{"formula": "Ta9Nb18B36S", "sg": "Imm2", "case": "no spin", "xc": "DFT (r2SCAN)", "formation energy from the elements [eV/atom]": -0.7}
{"formula": "ordered Zr0.125Ti0.875O2", "sg": "Immm, No. 71", "xc": "r2SCANh", "formation energy from the elements [eV/atom]": -3.4}
{"formula": "MnRu5Ti6", "sg": "Immm, No. 71", "xc": "DFT (r2SCAN)", "formation energy from the elements [eV/atom]": -0.7}
{"formula": "Ca7CrCu16S16", "sg": "C2/m, No. 12", "xc": "r2SCANh", "formation energy from the elements [eV/atom]": -1.1}
{"formula": "Ho2O7Sn2 pyrochlore", "xc": "DFT (r2SCAN)", "formation energy from the elements [eV/atom]": -2.9}
{"formula": "Ba2N3Nb", "sg": "C2/c, No. 15", "xc": "r2SCAN+rVV10", "formation energy from the elements [eV/atom]": -1.3}
{"formula": "Cu5GeO4", "sg": "P2_1/c, No. 14", "xc": "hybrid DFT (HSE06)", "formation energy from the elements [eV/atom]": -0.6}
{"formula": "RhCu2", "sg": "P-3m1", "xc": "vdW-DF-cx", "formation energy from the elements [eV/atom]": 0.0}
{"formula": "ordered Zr0.5Ti0.5Te2", "sg": "P2/m, No. 10", "xc": "r2SCAN+D4", "formation energy from the elements [eV/atom]": -0.9}
{"formula": "Ta24NbW7", "sg": "Fmmm", "xc": "DFT (r2SCAN)", "formation energy from the elements [eV/atom]": -0.1}
{"formula": "BFeMnO4", "sg": "Pnma, No. 62", "xc": "r2SCAN+U", "formation energy from the elements [eV/atom]": -2.2}
{"formula": "Nb2O6SrTa2", "sg": "P4/mmm, No. 123", "xc": "DFT (r2SCAN)", "formation energy from the elements [eV/atom]": -2.7}